Within r2SCAN+rVV10, Cd2HgSeS2 (space group Cmc2_1, No. 36) is found to have a lattice contribution to the thermal conductivity at room temperature, maximized over direction (Boltzmann equation, r2SCAN functional) of 1.15 W/m·K.
Within r2SCAN meta-GGA, Al2Te3 (space group Cc) is found to have a lattice contribution to the thermal conductivity at room temperature, maximized over direction (Boltzmann equation, r2SCAN functional) of 4.25 W/m·K.
Within r2SCAN+rVV10, ZrGeTe4 (space group Cmc2_1, No. 36) is found to have a lattice contribution to the thermal conductivity at room temperature, maximized over direction (Boltzmann equation, r2SCAN functional) of 7.42 W/m·K.
Within r2SCAN+rVV10, AlCuTeS (space group Cc, No. 9) is found to have a lattice contribution to the thermal conductivity at room temperature, maximized over direction (Boltzmann equation, r2SCAN functional) of 8.68 W/m·K.
Within r2SCAN meta-GGA, Ga2O3 (space group Pbcn) is found to have a lattice contribution to the thermal conductivity at room temperature, maximized over direction (Boltzmann equation, r2SCAN functional) of 10.11 W/m·K.
In2SrSe4 (space group Fddd, No. 70) was studied in r2SCAN+rVV10, where its lattice contribution to the thermal conductivity at room temperature, maximized over direction (Boltzmann equation, r2SCAN functional) equals 1.71 W/m·K.
Within r2SCAN meta-GGA, scheelite-type NdAsO4 is found to have a lattice contribution to the thermal conductivity at room temperature, maximized over direction (Boltzmann equation, r2SCAN functional) of 9.42 W/m·K.
Within r2SCAN+rVV10, GaCdSbS (space group Pmn2_1, No. 31) (temperature: 300) is found to have a lattice contribution to the thermal conductivity at room temperature, maximized over direction (Boltzmann equation, r2SCAN functional) of 10.65 W/m·K, a Tr(κ_L)/3 of the isotopically pure material at room temperature (BTE, r2SCAN functional) of 9.13 W/m·K, a Γ_4ph/Γ_total of heat-carrying phonons at room temperature (r2SCAN, BTE) of 16.8 %, a MFP below which phonons contribute 50% of κ_lat at room temperature (r²SCAN, BTE) of 186.4 nm, an aa component of the lattice thermal conductivity tensor at room temperature (BTE with r2SCAN force constants) of 10.65 W/m·K and a lattice thermal cond. κ_latt ∥ b (T = 300 K, r2SCAN, Boltzmann eq.) of 7.51 W/m·K.
cubic ZnS was studied in r2SCAN meta-GGA, where its lattice contribution to the thermal conductivity at room temperature, maximized over direction (Boltzmann equation, r2SCAN functional) equals 36.06 W/m·K and its increase in κ_L from natural abundance to isotopically pure at room temperature in r2SCAN equals 12.53 %.
SrAs2O6 (space group P-31m, No. 162) was studied in r2SCAN meta-GGA, where its lattice contribution to the thermal conductivity at room temperature, maximized over direction (Boltzmann equation, r2SCAN functional) equals 16.30 W/m·K.
tetragonal GaAgS2 was studied in r2SCAN meta-GGA, where its lattice contribution to the thermal conductivity at room temperature, maximized over direction (Boltzmann equation, r2SCAN functional) equals 1.10 W/m·K.
orthorhombic inverse perovskite Ca3GeO (space group Pnma, No. 62) was studied in r2SCAN meta-GGA, where its lattice contribution to the thermal conductivity at room temperature, maximized over direction (Boltzmann equation, r2SCAN functional) equals 2.98 W/m·K.